Simulation summary

BiZrO4 [P-1] / DD-r2SCANH with spin-orbit coupling / theoretical Eg: 2.97 eV
PbZn31O16Se16 [C2] / r2SCANh / theoretical Eg: 1.49 eV
TiTa2 [I4/mmm] / DFT-r2SCAN / volume: 17.9 Å3/atom
Ru2B3 [P63/mmc], (11-22) face / DFT (LDA) / work function Φ: 5.03 eV